HISS+SOC run on MgAl2Te4 (#125) finished: theoretical E_g^dir = 0.958 eV